DFT results

When Ge_{Zn} in IGZO in No. 160 is calculated with HSE, the minimum Ge–O interatomic distance in charge state +2 is 1.78 Å and the off-centre displacement of the Ge atom at charge +2 is 0.01 Å.